DFT results

According to r²SCAN, monoclinic Ca2CuWO6 (P2_1/c, #14) has a magnitude of the Cu spin magnetic moment with spin-orbit coupling of 0.68 μB.

According to r2SCAN+rVV10, monoclinic La4SiTeS2 (P2/m, #10) has a nearest-neighbour La–S distance of 2.94 Å, a nearest-neighbour La–Si distance of 3.03 Å and a nearest-neighbour La–Te distance of 3.17 Å.

According to r²SCAN, NaHg2 (P6/mmm) has a plasma energy of 6.41 eV, a Fermi-surface rms average of v_F of 11.0 ×10⁵ m/s, a λ × ρ_0 of 13.6 ×10⁻¹⁶ Ω m², a smallest intraband plasma frequency of 5.86 eV, a ħω_p (max) of 7.38 eV and a figure of merit ρλ along the optimal transport axis of 10.9 ×10⁻¹⁶ Ω m².

At the r²SCAN level, tetragonal SrLaY2Ru (P4/mmm, #123) shows a V_zz at the Sr nucleus of -0.70 ×10²¹ V/m², an EFG asymmetry (Sr) of 0.00, an absolute value of eQV_zz/h at the strontium nucleus of 5.13 MHz, a highest NQR transition frequency for Sr of 0.856 MHz, a V_zz at the La nucleus of -2.85 ×10²¹ V/m² and an EFG asymmetry (La) of 0.00.

At the r²SCAN level, tetragonal Ni15ZnSi4 (P4/mmm, #123) shows a 3d orbital population per Ni atom (occupied states) of 8.9, a normalized first moment of the occupied Ni 3d projected density of states about E_F of -2.15 eV, a 3d orbital population per Zn atom (occupied states) of 10, a normalized first moment of the occupied Zn 3d projected density of states about E_F of -7.21 eV, a 3p orbital population per Si atom (occupied states) of 3.0 and a normalized first moment of the occupied Si 3p projected density of states about E_F of -5.11 eV.

At the r²SCAN level, VFeCoGe (F-43m) shows a magnetic moment at the V site of -0.14 μB, a magnetic moment at the Fe site of 1.13 μB and a magnetic moment at the Co site of 1.21 μB.

At the r²SCAN level, orthorhombic Er2Al3Ge4 (Cmce, #64) shows a worst-axis ρ_0λ of 71.3 ×10⁻¹⁶ Ω m².

At the r²SCAN level, VNi4Pt4 (I4/mmm) shows a net magnetic moment μ of 0.3 μ_B/atom.

According to r2SCAN+rVV10, monoclinic BiTeSe (C2/m, #12) has a compression modulus of 30 GPa.

At the r2SCAN+rVV10 level, AgCuRe2O8 (C2/m) shows an effective mass of holes in the b direction of 2.0 m_0.

At the r2SCAN+rVV10 level, monoclinic Tl2AgUS4 (P2/m, #10) shows a 5f orbital population per U atom (occupied states) of 2.8, a VBM-referenced center of mass of the occupied U 5f partial DOS of -1.33 eV, a 3p orbital population per S atom (occupied states) of 4.5 and a VBM-referenced center of mass of the occupied S 3p partial DOS of -2.88 eV.

At the r²SCAN level, MgPdSn (F-43m) shows a R(450 nm) of 14 %, a R(550 nm) of 85 %, a R(633 nm) of 89 % and a R(650 nm) of 90 %.